Computed values

compound, case, theory, remark, result
gaseous PtMe2(cod), "name: (1,5-cyclooctadiene)dimethylplatinum", G0W0@ωB97X-D3(BJ)//ωB97X-D3(BJ), not checked against measurements, "ionisation energy of occupied level 25, counted from the highest, degenerate levels grouped 24.8 eV; ionisation energy of occupied level 26, counted from the highest, degenerate levels grouped 26.4 eV"
gaseous Hf(MeCp)2(OMe), name: methoxobis(methylcyclopentadienyl)hafnium, G0W0@ωB97X-D3(BJ)//ωB97X-D3(BJ), not checked against measurements, "ionisation energy of occupied level 25, counted from the highest, degenerate levels grouped 29.3 eV; ionisation energy of occupied level 26, counted from the highest, degenerate levels grouped 38.4 eV; ionisation energy of occupied level 27, counted from the highest, degenerate levels grouped 39.0 eV"
gaseous Ni(dmae)2, name: bis(2-dimethylaminoethoxo)nickel, G0W0@ωB97X-D3(BJ)//ωB97X-D3(BJ), not checked against measurements, "ionisation energy of occupied level 25, counted from the highest, degenerate levels grouped 23.1 eV; ionisation energy of occupied level 26, counted from the highest, degenerate levels grouped 23.4 eV; ionisation energy of occupied level 27, counted from the highest, degenerate levels grouped 28.3 eV; ionisation energy of occupied level 28, counted from the highest, degenerate levels grouped 29.3 eV"
gaseous TaF4(NHtBu), name: (tert-butylamido)tetrafluorotantalum, G0W0@ωB97X-D3(BJ)//ωB97X-D3(BJ), not checked against measurements, "ionisation energy of occupied level 25, counted from the highest, degenerate levels grouped 28.1 eV; ionisation energy of occupied level 26, counted from the highest, degenerate levels grouped 35.8 eV; ionisation energy of occupied level 27, counted from the highest, degenerate levels grouped 36.5 eV"
gaseous Fe(CO)3(py), name: tricarbonyl(pyridine)iron, G0W0@ωB97X-D3(BJ)//ωB97X-D3(BJ), not checked against measurements, "ionisation energy of occupied level 25, counted from the highest, degenerate levels grouped 25.2 eV; ionisation energy of occupied level 26, counted from the highest, degenerate levels grouped 26.2 eV; ionisation energy of occupied level 27, counted from the highest, degenerate levels grouped 30.2 eV; ionisation energy of occupied level 28, counted from the highest, degenerate levels grouped 33.6 eV"
gaseous IrF2Cl2, name: dichlorodifluoroiridium, G0W0@ωB97X-D3(BJ)//ωB97X-D3(BJ), not checked against measurements, "ionisation energy of occupied level 25, counted from the highest, degenerate levels grouped 26.2 eV; ionisation energy of occupied level 26, counted from the highest, degenerate levels grouped 36.4 eV; ionisation energy of occupied level 27, counted from the highest, degenerate levels grouped 37.2 eV"
gaseous WOCl4(PMe3), name: tetrachlorooxo(trimethylphosphine)tungsten, G0W0@ωB97X-D3(BJ)//ωB97X-D3(BJ), not checked against measurements, "ionisation energy of occupied level 25, counted from the highest, degenerate levels grouped 23.4 eV; ionisation energy of occupied level 26, counted from the highest, degenerate levels grouped 24.5 eV; ionisation energy of occupied level 27, counted from the highest, degenerate levels grouped 24.9 eV; ionisation energy of occupied level 28, counted from the highest, degenerate levels grouped 25.3 eV; ionisation energy of occupied level 29, counted from the highest, degenerate levels grouped 28.8 eV"
gaseous Fe(CO)3(NMe3), name: tricarbonyl(trimethylamine)iron, G0W0@ωB97X-D3(BJ)//ωB97X-D3(BJ), not checked against measurements, "ionisation energy of occupied level 25, counted from the highest, degenerate levels grouped 33.7 eV"